{"compound": "MoWO6", "space_group": "P4/n", "method": "DFT-PBEsol", "remark": "doubtful: the cell and its end members may not have kept one structure", "energy of mixing from WO3 and MoO3 in the P4/ncc structure [meV/atom]": 4.554}